Relaxed structures from a DFT study of interstitial O near the interface of Hf0.5Zr0.5O2/SiO2 on Si(001)

They can include metastable forms and reference structures, such as a clean host or a free molecule. Learned potentials proposed many of the starting structures, and made any amorphous part.

A periodic cell (H4Hf17O131Si122Zr16, charge -1, net moment 1 μB), relaxed in r2SCAN:
290
Lattice="10.8885 0 0 0 10.8885 0 1.0861 -0.355 38.0228" pbc="T T T"
O 2.868 2.753 0.215
Si 9.482 9.283 0.245
Si 4.05 3.876 0.273
O 8.331 8.137 0.264
Si 1.605 1.747 0.415
Si 2.025 7.056 0.351
Si 4.129 9.409 0.415
Si 7.529 1.813 0.55
Si 7.218 6.979 0.489
Si 9.207 3.596 0.597
Si 0.264 8.158 1.542
Si 2.849 0.069 1.623
Si 8.504 0.038 1.716
Si 5.696 2.8 1.657
Si 3.045 5.48 1.728
Si 5.652 8.209 1.75
Si 8.33 5.393 1.804
Si 0.113 2.777 1.865
Si 4.293 1.396 2.976
Si 9.805 6.808 2.994
Si 1.547 9.542 2.996
Si 7.056 9.588 3.043
Si 1.579 4.171 3.069
Si 4.356 6.821 3.13
Si 9.796 1.309 3.2
Si 6.945 4.117 3.163
Si 5.648 0.041 4.391
Si 2.945 2.751 4.386
Si 0.229 5.5 4.448
Si 2.926 8.204 4.397
Si 8.422 8.178 4.376
Si 0.272 -0.043 4.499
Si 8.363 2.72 4.455
Si 5.658 5.48 4.541
Si 1.619 1.382 5.793
Si 6.996 1.374 5.791
Si 4.267 4.094 5.81
Si 9.748 4.103 5.783
Si 7.072 6.847 5.808
Si 1.583 6.855 5.788
Si 9.752 9.508 5.802
Si 4.301 9.556 5.768
Si 8.376 0.006 7.128
Si 0.226 2.736 7.146
Si 2.964 0.027 7.173
Si 5.648 2.739 7.154
Si 2.924 5.482 7.151
Si 8.404 5.458 7.176
Si 0.22 8.168 7.178
Si 5.674 8.2 7.15
Si 4.325 1.386 8.536
Si 9.728 1.368 8.492
Si 1.573 4.122 8.501
Si 7.01 4.09 8.511
Si 4.308 6.82 8.507
Si 9.756 6.815 8.547
Si 1.583 9.538 8.513
Si 7.038 9.555 8.514
Si 5.703 0.029 9.89
Si 11.068 -0.014 9.854
Si 8.353 2.71 9.876
Si 2.962 2.789 9.854
Si 11.107 5.446 9.902
Si 5.659 5.452 9.885
Si 2.962 8.191 9.882
Si 8.378 8.184 9.892
Si 1.574 1.387 11.096
Si 9.692 4.087 11.212
Si 1.593 6.825 11.231
Si 7.003 6.827 11.236
Si 4.367 9.543 11.226
Si 7.031 1.359 11.312
Si 4.323 4.104 11.289
Si 9.711 9.54 11.285
Si 2.981 0.103 12.444
Si 11.064 2.655 12.465
Si 2.969 5.514 12.624
Si 8.351 5.47 12.598
Si 11.114 8.172 12.601
Si 8.332 -0.044 12.727
Si 5.676 2.729 12.689
Si 5.696 8.181 12.664
Si 1.526 4.053 13.729
Si 1.679 9.602 13.752
Si 4.282 1.327 13.992
Si 9.79 1.314 13.952
Si 7.013 4.134 14.031
Si 9.744 6.813 13.96
Si 4.267 6.907 14.061
Si 7.009 9.476 14.196
Si 2.601 2.544 15.124
Si 10.948 5.186 15.129
Si 0.563 0.157 15.203
Si 8.715 2.971 15.202
Si 3.282 8.75 15.235
Si 5.098 10.397 15.287
Si 5.84 5.745 15.371
Si 8.255 7.826 15.513
O 1.558 1.382 15.596
O 9.841 4.078 15.653
O 7.054 6.756 15.768
H 0.844 5.795 16.22
O 2.932 3.405 16.44
O 8.098 2.21 16.479
O 11.23 10.198 16.574
H 5.381 -0.075 16.687
O 2.472 8.557 16.655
O 5.089 5.379 16.75
O 8.952 8.053 16.962
Si 1.312 9.301 17.564
O 6.423 3.53 17.918
Si 7.811 2.692 18.022
Si 2.515 3.381 18.029
O 10.033 5.871 18.047
O 1.01 3.976 18.207
Si 5.274 4.634 18.192
O 11.245 8.197 18.232
Si 9.798 7.458 18.255
O 2.622 1.855 18.5
O 9.177 3.445 18.46
O 2.087 10.198 18.641
O 3.78 4.189 18.663
O 7.436 1.392 18.844
Si 10.424 4.462 18.811
O 5.879 5.591 19.325
Si 2.069 0.707 19.501
O 8.992 7.739 19.625
O 11.399 1.071 19.756
O 6.589 10.047 19.914
Si 7.472 0.505 20.202
O 9.061 0.151 20.378
O 10.536 4.655 20.371
O 2.934 0.623 20.833
Si 6.314 5.215 20.869
Si 10.354 0.901 20.972
O 7.735 4.505 21.039
Si 9.202 7.956 21.242
Hf 5.978 8.802 21.311
O 6.985 1.304 21.492
O 5.219 4.158 21.458
O 6.321 6.683 21.548
O 10.407 8.893 21.556
O 10.018 2.3 21.739
O 3.26 5.794 21.708
O 4.119 8.269 21.875
O 7.859 8.575 22.003
Zr 9.477 4.296 22.051
O 9.267 6.553 22.077
O 2.773 3.202 22.17
O 1.534 7.665 22.246
O 11.068 0.232 22.264
Si 3.846 4.387 22.251
Si 3.022 7.215 22.427
O 5.589 10.218 22.627
Hf 3.05 1.099 22.784
O 11.173 4.773 23.208
Zr 0.697 9.271 23.155
O 2.616 9.991 23.22
Zr 7.583 6.807 23.427
Hf 6.85 0.853 23.451
O 4.796 1.893 23.563
O 8.474 2.737 23.644
O 1.461 1.83 23.668
O 8.633 0.186 23.758
Hf 10.216 1.444 23.839
O 6.413 5.124 23.807
O 3.805 4.595 23.903
O 8.794 5.166 24.058
O 3.364 7.225 24.09
Hf 1.751 3.794 24.18
O 5.86 7.705 24.152
Zr 4.434 9.297 24.171
O 10.969 -0.227 24.836
Zr 10.475 6.126 24.764
O 11.528 7.9 24.763
O 8.782 7.637 24.851
Hf 5.002 5.973 25.006
O 6.061 10.293 25.028
O 3.559 0.347 25.121
Zr 7.504 3.82 25.057
O 10.952 3.032 25.291
O 6.747 1.81 25.398
O 1.399 5.495 25.493
Zr 4.578 2.235 25.586
O 2.704 2.992 25.884
O 5.545 4.076 25.99
Hf 2.168 7.358 26.088
O 3.718 8.792 26.1
O 6.764 6.291 26.326
O 3.777 6.085 26.587
O 8.728 9.79 26.563
Zr 6.963 -0.148 26.713
O 9.797 6.052 26.651
Hf 8.345 7.661 26.829
Hf 10.63 10.488 26.786
O 7.982 3.794 27.023
O 1.322 9.147 26.989
Zr 3.101 10.543 26.97
O 1.515 0.834 27.098
O 9.943 1.489 27.127
Hf 0.926 2.756 27.12
O 4.791 0.991 27.324
O 6.607 8.893 27.615
Zr 6.516 4.989 27.951
O 1.842 6.847 28.113
O 9.981 7.951 28.126
O 7.294 1.198 28.229
O 10.417 3.959 28.261
Hf 8.896 2.559 28.439
O 2.252 3.769 28.374
Zr 3.368 5.486 28.544
O 4.902 3.766 28.577
O 8.047 6.206 28.633
Hf 9.985 5.904 28.785
O 5.204 6.501 28.91
O 2.821 9.666 28.989
O 10.638 10.354 28.958
Zr 0.847 8.55 29.058
Zr 5.602 1.927 29.197
Hf 5.806 8.41 29.413
O 0.861 1.924 29.534
O 7.289 3.492 29.494
O 5.409 10.513 29.702
O 3.718 1.514 29.928
O 11.06 6.96 30.236
Hf 2.353 2.978 30.254
O 9.205 1.873 30.368
O 2.875 5.135 30.459
O 7.391 8.248 30.459
Hf 3.621 10.384 30.594
Zr 10.871 0.503 30.663
O 9.556 4.656 30.845
O 4.484 8.519 31.016
O 0.933 9.381 31.008
O 5.854 2.486 31.333
Zr 7.921 3.238 31.459
O 2.007 0.862 31.711
O 1.076 3.698 31.77
Si 7.712 8.45 32.019
O 3.524 3.389 32.145
Si 10.593 4.509 32.054
O 7.101 4.962 32.181
Hf 11.162 7.869 32.187
O 2.409 7.237 32.349
O 9.172 7.905 32.325
O 9.886 0.134 32.428
O 7.45 9.996 32.412
Zr 2.524 5.195 32.524
Si 4.848 2.611 32.593
O 11.225 5.828 32.737
O 7.801 1.75 32.808
O 3.254 9.854 32.837
O 6.526 7.626 32.869
Si 8.404 0.277 33.028
Hf 4.088 7.978 33.001
Si 2.782 0.488 33.093
O 4.285 1.156 33.068
O 4.755 5.968 33.06
O 9.805 3.599 33.195
Si 6.4 5.975 33.178
O 5.444 3.351 33.942
O 11.236 8.715 34.025
O 1.949 0.797 34.424
O 2.441 5.218 34.527
O 7.208 5.863 34.613
O 8.254 0.066 34.667
Si 10.007 3.453 34.825
O 3.451 7.649 34.924
O 11.527 2.904 35.222
O 8.832 2.519 35.411
Si 5.124 2.829 35.446
O 9.655 4.916 35.422
O 9.293 7.476 35.383
Si 10.796 8.144 35.437
Si 1.974 1.974 35.529
O 3.502 2.568 35.485
Si 2.478 6.489 35.508
Si 7.823 1.265 35.64
Si 8.509 6.072 35.553
O 6.214 1.616 35.654
O 11.868 7.018 35.893
O 5.448 3.837 36.715
O 10.818 9.248 36.694
O 1.882 1.281 37.015
O 2.915 5.902 36.992
O 7.881 6.015 37.074
O 8.148 0.79 37.164
H 5.865 9.627 37.233
H 10.815 3.693 37.319
O 4.126 7.92 38

A periodic cell (H4Hf17O131Si122Zr16, charge -1, net moment 1 μB), relaxed in r2SCAN:
290
Lattice="10.8885 0 0 0 10.8885 0 1.0861 -0.355 38.0228" pbc="T T T"
O 2.871 2.749 0.208
Si 9.488 9.275 0.238
Si 4.056 3.868 0.258
Si 2.037 7.057 0.338
O 8.335 8.131 0.253
Si 1.61 1.74 0.407
Si 4.137 9.415 0.415
Si 7.533 1.803 0.54
Si 7.221 6.972 0.468
Si 9.209 3.588 0.588
Si 0.269 8.148 1.535
Si 2.851 0.067 1.624
Si 5.699 2.791 1.649
Si 8.508 0.03 1.71
Si 3.05 5.474 1.716
Si 5.657 8.201 1.74
Si 8.329 5.387 1.792
Si 0.116 2.769 1.858
Si 4.295 1.393 2.974
Si 9.805 6.801 2.986
Si 1.548 9.536 2.991
Si 7.058 9.58 3.037
Si 1.581 4.167 3.06
Si 4.358 6.815 3.121
Si 9.797 1.303 3.195
Si 6.946 4.111 3.154
Si 5.649 0.033 4.386
Si 2.945 2.747 4.383
Si 0.228 5.493 4.442
Si 2.927 8.197 4.393
Si 8.422 8.17 4.372
Si 8.362 2.714 4.45
Si 5.658 5.473 4.535
Si 0.271 10.839 4.495
Si 1.618 1.377 5.789
Si 6.994 1.368 5.788
Si 4.265 4.09 5.807
Si 9.747 4.097 5.779
Si 1.581 6.849 5.784
Si 7.07 6.841 5.804
Si 9.749 9.502 5.799
Si 4.3 9.55 5.765
Si 8.372 -0.002 7.128
Si 0.223 2.729 7.144
Si 2.919 5.476 7.15
Si 5.672 8.194 7.148
Si 2.961 0.021 7.17
Si 5.645 2.733 7.152
Si 8.401 5.452 7.174
Si 0.216 8.161 7.176
Si 4.319 1.382 8.536
Si 9.724 1.362 8.491
Si 1.567 4.116 8.503
Si 7.007 4.085 8.511
Si 4.302 6.814 8.506
Si 9.751 6.809 8.547
Si 1.578 9.533 8.511
Si 7.033 9.549 8.515
Si 5.696 0.025 9.89
Si 11.062 -0.02 9.855
Si 8.349 2.703 9.877
Si 2.955 2.782 9.858
Si 5.652 5.445 9.884
Si 11.098 5.438 9.905
Si 2.955 8.184 9.88
Si 8.372 8.177 9.894
Si 1.564 1.381 11.102
Si 9.684 4.079 11.219
Si 1.585 6.819 11.232
Si 6.994 6.818 11.239
Si 4.355 9.54 11.224
Si 7.024 1.356 11.313
Si 4.316 4.1 11.292
Si 9.706 9.534 11.286
Si 2.967 0.092 12.449
Si 11.056 2.648 12.478
Si 2.96 5.51 12.627
Si 8.335 5.456 12.605
Si 11.105 8.164 12.604
Si 8.325 -0.048 12.727
Si 5.669 2.725 12.693
Si 5.685 8.18 12.658
Si 1.522 4.048 13.741
Si 1.664 9.595 13.766
Si 4.273 1.32 13.99
Si 9.776 1.308 13.965
Si 9.731 6.802 13.958
Si 6.997 4.127 14.054
Si 4.253 6.914 14.058
Si 6.999 9.471 14.189
Si 2.599 2.535 15.131
Si 10.936 5.179 15.133
Si 0.551 0.152 15.217
Si 8.703 2.96 15.223
Si 3.274 8.755 15.248
Si 5.093 10.395 15.284
Si 5.817 5.757 15.374
Si 8.242 7.823 15.502
O 1.55 1.377 15.594
O 9.832 4.069 15.664
O 7.043 6.755 15.777
H 0.834 5.795 16.219
O 8.104 2.199 16.513
O 2.94 3.363 16.466
O 11.233 10.214 16.603
H 5.38 -0.074 16.683
O 5.029 5.432 16.747
O 2.479 8.583 16.681
O 8.949 8.07 16.943
Si 1.312 9.313 17.593
O 6.448 3.635 17.855
Si 7.79 2.739 18.033
Si 2.508 3.369 18.049
O 10.014 5.88 18.021
O 1.004 3.983 18.201
Si 5.252 4.678 18.18
Si 9.786 7.47 18.239
O 11.238 8.198 18.233
O 9.176 3.449 18.483
O 2.584 1.857 18.568
O 3.78 4.179 18.669
O 2.074 10.199 18.69
Si 10.421 4.484 18.798
O 7.302 1.502 18.901
O 5.838 5.633 19.324
Si 2.084 0.692 19.579
O 8.96 7.75 19.599
O 11.439 1.032 19.935
O 6.548 10.086 19.92
O 9.047 0.204 20.247
Si 7.451 0.531 20.189
O 10.547 4.717 20.353
O 2.985 0.612 20.89
Si 6.312 5.265 20.855
Si 10.264 0.925 21.024
O 7.735 4.554 21.001
Si 9.218 7.994 21.208
Hf 5.984 8.849 21.346
O 10.474 8.888 21.447
O 5.241 4.194 21.471
O 6.339 6.739 21.528
O 7.094 1.257 21.565
O 9.976 2.358 21.731
O 3.284 5.816 21.724
O 4.117 8.307 21.884
Zr 9.48 4.332 22.012
O 7.898 8.653 21.999
O 9.263 6.601 22.063
O 2.805 3.22 22.205
Si 3.875 4.415 22.28
O 1.533 7.665 22.26
O 10.666 0.186 22.411
Si 3.027 7.239 22.431
O 5.571 10.273 22.661
Hf 3.049 1.115 22.839
O 11.164 4.807 23.18
Zr 0.668 9.273 23.153
O 2.556 10.015 23.212
Zr 7.598 6.836 23.416
Hf 6.736 0.959 23.503
O 1.374 1.838 23.572
O 4.833 1.931 23.562
O 8.369 2.696 23.636
O 6.4 5.177 23.793
O 3.813 4.619 23.927
Hf 10.151 1.472 23.992
O 8.794 5.158 24.021
Hf 1.725 3.816 24.136
O 3.373 7.259 24.094
O 5.876 7.765 24.127
Zr 4.411 9.318 24.181
O 8.41 0.322 24.502
O 10.988 -0.215 24.836
Zr 10.464 6.139 24.762
O 8.784 7.621 24.849
O 11.515 7.924 24.756
Hf 5.015 6.033 25.017
O 3.52 0.411 25.077
Zr 7.47 3.87 25.051
O 5.964 10.354 25.096
O 10.926 3.039 25.268
O 6.63 1.931 25.43
O 1.403 5.516 25.45
Zr 4.534 2.328 25.627
O 2.634 3.04 25.848
O 5.52 4.153 26.003
Hf 2.171 7.365 26.087
O 3.728 8.823 26.094
O 6.784 6.301 26.317
Zr 7.344 -0.05 26.384
O 3.772 6.116 26.577
O 8.944 9.63 26.604
O 9.838 6.034 26.655
Hf 10.731 10.481 26.8
Hf 8.389 7.637 26.87
O 7.981 3.806 27
O 1.362 9.134 26.998
Zr 3.15 10.589 26.971
O 1.547 0.866 27.097
O 9.903 1.452 27.051
Hf 0.932 2.779 27.129
O 4.591 1.196 27.359
O 6.745 8.948 27.539
Zr 6.527 5.006 27.958
O 7.267 1.165 28.075
O 1.87 6.847 28.11
O 10.401 3.915 28.241
O 10.022 7.87 28.211
Hf 8.865 2.516 28.392
O 2.257 3.795 28.356
O 4.911 3.822 28.598
Zr 3.415 5.512 28.554
O 8.075 6.174 28.651
Hf 10.013 5.861 28.83
O 5.236 6.57 28.859
O 10.679 10.338 28.949
O 2.838 9.701 28.977
Zr 5.606 1.899 29.14
Zr 0.875 8.514 29.074
Hf 5.878 8.504 29.292
O 0.887 1.924 29.511
O 7.29 3.439 29.457
O 5.423 10.566 29.631
O 3.745 1.535 29.964
Hf 2.377 2.99 30.235
O 9.207 1.841 30.318
O 11.134 6.899 30.265
O 7.428 8.304 30.393
O 2.907 5.139 30.451
Zr 10.898 0.495 30.646
Hf 3.651 10.396 30.584
O 9.58 4.642 30.834
O 4.55 8.565 30.977
O 0.939 9.362 31.005
O 5.876 2.472 31.314
Zr 7.931 3.206 31.43
O 2.007 0.847 31.701
O 1.098 3.702 31.75
Si 7.735 8.451 31.961
O 3.541 3.386 32.133
Si 10.614 4.503 32.052
O 7.128 4.935 32.153
Hf 11.183 7.85 32.186
O 2.443 7.228 32.319
O 9.192 7.894 32.272
O 9.907 0.133 32.408
O 7.473 9.985 32.399
Zr 2.55 5.19 32.518
Si 4.863 2.598 32.569
O 7.824 1.736 32.791
O 11.24 5.813 32.759
O 6.555 7.607 32.799
O 3.265 9.841 32.816
Hf 4.131 7.974 32.941
Si 8.428 0.264 33.014
O 4.292 1.144 33.041
O 4.785 5.958 33.026
Si 2.79 0.472 33.078
Si 6.43 5.964 33.137
O 9.828 3.579 33.182
O 5.459 3.332 33.923
O 11.247 8.72 34.014
O 1.964 0.781 34.414
O 2.48 5.22 34.517
O 7.238 5.868 34.575
O 8.277 0.056 34.653
Si 10.026 3.441 34.812
O 3.5 7.652 34.883
O 11.546 2.894 35.211
O 8.85 2.508 35.4
Si 5.14 2.814 35.428
O 9.671 4.904 35.408
O 9.326 7.464 35.372
Si 10.824 8.142 35.427
Si 1.99 1.96 35.517
O 3.518 2.55 35.473
Si 8.53 6.066 35.53
Si 2.526 6.503 35.483
Si 7.841 1.254 35.627
O 6.232 1.603 35.638
O 1.026 7.031 35.873
O 5.46 3.821 36.701
O 10.832 9.241 36.689
O 1.892 1.27 37.005
O 2.954 5.912 36.971
O 7.892 6.013 37.049
O 8.161 0.78 37.153
H 5.873 9.635 37.235
H 10.819 3.683 37.31
O 4.128 7.932 38

A periodic cell (H4Hf17O131Si122Zr16), relaxed in r2SCAN:
290
Lattice="10.8885 0 0 0 10.8885 0 1.0861 -0.355 38.0228" pbc="T T T"
O 2.867 2.758 0.237
Si 9.482 9.285 0.231
Si 4.047 3.881 0.258
Si 2.026 7.055 0.334
O 8.334 8.14 0.286
Si 1.602 1.749 0.405
Si 4.133 9.413 0.4
Si 7.531 1.817 0.531
Si 7.22 6.979 0.478
Si 9.212 3.602 0.581
Si 0.267 8.159 1.547
Si 2.853 0.071 1.621
Si 8.503 0.044 1.716
Si 5.699 2.802 1.659
Si 3.044 5.482 1.732
Si 5.653 8.213 1.746
Si 8.335 5.392 1.804
Si 0.11 2.781 1.866
Si 4.294 1.398 2.97
Si 9.807 6.809 2.988
Si 1.55 9.546 2.991
Si 7.057 9.59 3.036
Si 1.579 4.171 3.063
Si 4.357 6.826 3.124
Si 9.794 1.313 3.198
Si 6.947 4.12 3.16
Si 5.65 0.044 4.392
Si 2.947 2.752 4.39
Si 2.927 8.208 4.401
Si 8.422 8.179 4.378
Si 0.272 -0.041 4.499
Si 8.363 2.724 4.461
Si 0.229 5.501 4.451
Si 5.658 5.482 4.541
Si 1.618 1.383 5.792
Si 6.996 1.375 5.792
Si 4.268 4.096 5.808
Si 9.749 4.106 5.784
Si 7.071 6.848 5.806
Si 1.584 6.856 5.787
Si 9.753 9.51 5.8
Si 4.303 9.56 5.766
Si 8.377 0.006 7.134
Si 2.964 0.028 7.177
Si 0.226 2.737 7.152
Si 5.649 2.741 7.159
Si 2.924 5.483 7.156
Si 8.403 5.46 7.181
Si 0.22 8.169 7.182
Si 5.675 8.202 7.154
Si 4.324 1.387 8.537
Si 9.728 1.37 8.493
Si 1.574 4.123 8.504
Si 7.011 4.092 8.514
Si 4.309 6.822 8.508
Si 9.755 6.817 8.547
Si 1.584 9.54 8.514
Si 7.038 9.556 8.515
Si 5.702 0.03 9.896
Si 11.068 -0.013 9.862
Si 8.353 2.711 9.885
Si 2.961 2.79 9.862
Si 11.107 5.448 9.907
Si 5.659 5.453 9.893
Si 2.962 8.192 9.888
Si 8.378 8.184 9.899
Si 1.575 1.386 11.101
Si 9.693 4.09 11.214
Si 1.593 6.826 11.233
Si 7.003 6.827 11.241
Si 4.368 9.542 11.228
Si 7.03 1.359 11.316
Si 4.323 4.104 11.293
Si 9.71 9.541 11.288
Si 2.981 0.102 12.457
Si 11.065 2.657 12.478
Si 2.968 5.515 12.632
Si 8.351 5.469 12.612
Si 11.112 8.17 12.61
Si 8.33 -0.045 12.736
Si 5.675 2.729 12.7
Si 5.697 8.183 12.675
Si 1.524 4.059 13.736
Si 1.68 9.597 13.756
Si 4.282 1.325 14.001
Si 9.79 1.312 13.953
Si 7.012 4.132 14.038
Si 9.746 6.812 13.967
Si 4.263 6.91 14.062
Si 7.008 9.477 14.204
Si 2.599 2.549 15.138
Si 0.561 0.153 15.22
Si 8.716 2.966 15.22
Si 10.952 5.188 15.151
Si 3.281 8.751 15.253
Si 5.101 10.402 15.306
Si 5.834 5.746 15.389
Si 8.258 7.825 15.528
O 1.554 1.382 15.589
O 9.843 4.074 15.65
O 7.054 6.755 15.76
H 0.85 5.797 16.239
O 2.926 3.41 16.447
O 8.096 2.198 16.484
O 11.232 10.188 16.578
H 5.391 -0.069 16.704
O 2.467 8.549 16.661
O 5.074 5.391 16.757
O 8.953 8.053 16.968
Si 1.311 9.293 17.583
O 6.422 3.542 17.888
Si 7.802 2.693 18.031
Si 2.509 3.38 18.043
O 10.027 5.865 18.038
O 1.004 3.976 18.203
Si 5.27 4.635 18.201
O 11.242 8.188 18.237
Si 9.795 7.449 18.27
O 2.616 1.849 18.494
O 9.173 3.442 18.451
O 2.091 10.196 18.642
O 3.778 4.184 18.666
O 7.409 1.399 18.848
Si 10.418 4.46 18.818
O 5.881 5.59 19.325
Si 2.068 0.706 19.51
O 8.981 7.73 19.628
O 11.397 1.065 19.753
O 6.584 10.043 19.909
Si 7.463 0.502 20.204
O 9.055 0.157 20.36
O 10.53 4.658 20.373
O 2.938 0.623 20.835
Si 6.315 5.214 20.874
Si 10.347 0.9 20.968
O 7.735 4.5 21.029
Si 9.196 7.955 21.248
Hf 5.972 8.801 21.314
O 6.981 1.3 21.493
O 5.217 4.157 21.453
O 6.323 6.683 21.547
O 10.406 8.892 21.541
O 10.015 2.301 21.731
O 3.256 5.789 21.703
O 4.113 8.264 21.862
O 7.857 8.579 22.006
Zr 9.468 4.292 22.062
O 9.261 6.552 22.079
O 2.773 3.196 22.166
Si 3.844 4.384 22.249
O 1.528 7.661 22.239
O 11.057 0.228 22.26
Si 3.017 7.211 22.421
O 5.577 10.22 22.625
Hf 3.052 1.096 22.792
Zr 0.693 9.267 23.149
O 11.169 4.771 23.205
O 2.61 9.987 23.213
Zr 7.58 6.81 23.432
Hf 6.84 0.85 23.453
O 4.798 1.898 23.564
O 8.478 2.744 23.637
O 1.458 1.827 23.664
O 8.627 0.192 23.762
Hf 10.214 1.443 23.837
O 6.41 5.124 23.803
O 3.802 4.593 23.9
O 8.791 5.166 24.059
O 3.36 7.224 24.084
O 5.855 7.706 24.148
Hf 1.748 3.793 24.175
Zr 4.426 9.294 24.17
O 10.966 -0.229 24.831
Zr 10.473 6.125 24.762
O 11.526 7.899 24.757
O 8.782 7.638 24.85
Hf 4.998 5.972 25.001
O 6.056 10.293 25.025
O 3.554 0.348 25.11
Zr 7.501 3.82 25.055
O 10.95 3.031 25.286
O 6.746 1.811 25.395
O 1.397 5.493 25.489
Zr 4.575 2.239 25.586
O 2.7 2.991 25.88
O 5.542 4.077 25.987
Hf 2.164 7.357 26.084
O 3.714 8.792 26.095
O 6.763 6.289 26.32
O 9.796 6.05 26.649
O 3.775 6.086 26.584
O 8.725 9.789 26.56
Zr 6.961 -0.149 26.708
Hf 8.342 7.661 26.828
Hf 10.626 10.488 26.781
O 7.978 3.793 27.022
O 1.317 9.147 26.984
Zr 3.096 10.544 26.963
O 1.51 0.834 27.094
O 9.939 1.489 27.122
Hf 0.921 2.757 27.114
O 4.785 0.991 27.32
O 6.605 8.891 27.611
Zr 6.512 4.989 27.948
O 1.837 6.845 28.108
O 9.978 7.95 28.124
O 7.289 1.195 28.225
O 10.412 3.956 28.259
Hf 8.891 2.557 28.434
O 2.248 3.769 28.372
Zr 3.364 5.486 28.537
O 4.898 3.764 28.574
O 8.044 6.204 28.631
Hf 9.982 5.902 28.778
O 5.2 6.5 28.907
Zr 0.845 8.549 29.05
O 2.819 9.664 28.98
O 10.635 10.352 28.955
Zr 5.597 1.925 29.191
Hf 5.805 8.409 29.407
O 0.858 1.922 29.535
O 7.284 3.49 29.493
O 5.402 10.508 29.697
O 3.714 1.512 29.928
Hf 2.351 2.977 30.248
O 11.056 6.96 30.235
O 9.199 1.869 30.367
O 2.871 5.136 30.457
O 7.39 8.248 30.456
Hf 3.614 10.38 30.586
Zr 10.867 0.501 30.658
O 9.551 4.651 30.847
O 4.479 8.515 31.013
O 0.937 9.38 31.002
O 5.854 2.476 31.332
Zr 7.919 3.233 31.452
O 2.006 0.86 31.712
O 1.076 3.697 31.768
Si 7.71 8.452 32.016
O 3.524 3.389 32.141
Si 10.592 4.507 32.051
O 7.1 4.957 32.183
Hf 11.159 7.866 32.173
O 9.17 7.908 32.33
O 9.885 0.131 32.428
O 2.406 7.237 32.351
O 7.446 9.997 32.412
Zr 2.522 5.196 32.512
Si 4.846 2.609 32.587
O 11.222 5.827 32.735
O 7.802 1.752 32.819
O 3.258 9.854 32.842
O 6.524 7.625 32.866
Si 8.404 0.276 33.023
Hf 4.089 7.978 32.991
Si 2.783 0.486 33.092
O 4.282 1.162 33.083
O 4.753 5.967 33.06
O 9.808 3.596 33.198
Si 6.397 5.975 33.171
O 5.442 3.353 33.938
O 11.242 8.71 34.022
O 1.949 0.796 34.425
O 2.433 5.212 34.526
O 7.206 5.864 34.612
O 8.256 0.062 34.667
Si 10.007 3.452 34.821
O 3.454 7.647 34.928
O 11.524 2.904 35.232
O 8.834 2.521 35.423
Si 5.122 2.827 35.434
O 9.656 4.915 35.427
O 9.296 7.476 35.394
Si 10.801 8.14 35.427
Si 1.973 1.976 35.52
O 3.501 2.568 35.5
Si 8.51 6.071 35.542
Si 2.478 6.486 35.494
Si 7.822 1.266 35.627
O 6.214 1.619 35.659
O 11.873 7.022 35.907
O 5.446 3.839 36.711
O 10.816 9.249 36.69
O 1.878 1.283 37.015
O 2.917 5.894 36.988
O 7.883 6.014 37.072
O 8.14 0.787 37.16
H 5.866 9.627 37.217
H 10.834 3.713 37.315
O 4.128 7.921 38.006
